Simulation summary

compound, space group, system, theory, isotropic HFCC for ¹³C [MHz], ¹³C anisotropic hyperfine parameter b (A∥ = a + 2b) [MHz], site spin magnetisation (Voronoi-cell integration) [electrons]
4H-SiC, P63mc, "Mg on Si's site next to interstitial F, 4H polytype, charge +1, spin 1, on the quasi-cubic site of Si, about Cs symmetry, nucleus: C with 3 Si at 1.83 to 1.85 Å and 1 Mg at 2.03 Å, 3.59 Å from the atom with the most spin", DD-PBE0 on HSE06 geometries, 9.10, 11.3, 0.230
C, Fd-3m, "Ag on C's site, charge -1, spin 1, about C3v symmetry, nucleus: C with 4 C at 1.54 to 1.57 Å, 2.93 Å from the atom with the most spin, mean of 6 alike", DD-PBE0 on HSE06 geometries, 4.07, 0.62, 0.009